an O vacancy near the interface of amorphous Al2O3 on amorphous InGaZn4O7, 1.4 Å into the amorphous InGaZn4O7 from interface 2, at a site bonded to 2 In + 2 Zn by r²SCAN (remark: one site in one model; shallow levels aren't counted; a lower structure may be missing) -> stable charge q between the valence and conduction band edges of a-InGaZn4O7 2 e